- orthorhombic Nb2S5 (Cmmm, #65): PET-MAD-S 1.6 (machine-learned potential) heat of formation -0.8 eV/atom
- tetragonal NaSr2SiBr (P4mm, #99): PBEsol heat of formation -0.7 eV/atom
- RuFe3Sn4 (R3): TPSS (remark: doubtful: it includes the strain energy of another functional's geometry) heat of formation 0.1 eV/atom
- orthorhombic CaPbZr2O6 (Amm2, #38): LAK (remark: doubtful: it includes the strain energy of another functional's geometry) heat of formation -3.2 eV/atom
- monoclinic Zr2TiSnTe8 (P2/m, #10): r2SCAN (remark: doubtful: it includes the strain energy of another functional's geometry) heat of formation -0.7 eV/atom
- monoclinic HfPtS4 (P2/m, #10): PET-OMat-S (machine-learned potential) (remark: doubtful: it includes the strain energy of another functional's geometry) heat of formation -0.9 eV/atom
- monoclinic Ni3Ga2Sn2 (Cm, #8): LDA (remark: doubtful: it includes the strain energy of another functional's geometry) heat of formation -0.3 eV/atom
- orthorhombic BAl3Sb4 (Pmm2, #25): PET-MAD-S 1.6 (machine-learned potential) heat of formation 0.3 eV/atom
- SnSiO4 (P2): vdW-DF-cx (remark: doubtful: it includes the strain energy of another functional's geometry) heat of formation -1.9 eV/atom
- cubic perovskite PbSnO3 (Pm-3m), started as Pm-3m: PBEsol heat of formation -1.5 eV/atom
- orthorhombic Ru2RhCo (Pmm2, #25): PET-OMat-S (machine-learned potential) heat of formation 0.1 eV/atom
- PrMn3B4O12 (R32): PBE+U heat of formation -2.6 eV/atom
- ZrSnS2Se2 (P3m1): rev-vdW-DF2 heat of formation -1.0 eV/atom
- rhombohedral Li7TaO6 (R3, #146): PBE (remark: doubtful: it includes the strain energy of another functional's geometry) heat of formation -2.2 eV/atom
- Na2MgF4 (I4/mmm): PET-MAD-S 1.6 (machine-learned potential) heat of formation -3.3 eV/atom
- Li4Rh2HgSi (R3m): r2SCAN (remark: doubtful: it includes the strain energy of another functional's geometry) heat of formation -0.4 eV/atom
- high quartz (SiO2): MACE-MPA-0 (machine-learned potential) heat of formation -3.0 eV/atom [measured: SiO2 (phase not stated): formation enthalpy -910.9 kJ/mol (298 K)]
- hexagonal W6HgSiSe6 (P-6, #174): PET-OMAD-S (machine-learned potential) heat of formation -0.1 eV/atom
- orthorhombic ScInN2 (Cmmm, #65): rev-vdW-DF2 heat of formation -1.0 eV/atom
- orthorhombic LuYAl2O6 (Imm2, #44): PBE heat of formation -3.2 eV/atom
- rhombohedral Li4PtPdF12 (R-3m, #166): SCAN (remark: doubtful: it includes the strain energy of another functional's geometry) heat of formation -2.1 eV/atom
- orthorhombic HgLiTe (Pnma, #62): PBEsol heat of formation -0.4 eV/atom
- hexagonal Li2CS3 (P63/mcm, #193): r2SCAN heat of formation -0.6 eV/atom
- orthorhombic Pb2TeSe (Pmc21, #26): vdW-DF-cx (remark: doubtful: it includes the strain energy of another functional's geometry) heat of formation -0.4 eV/atom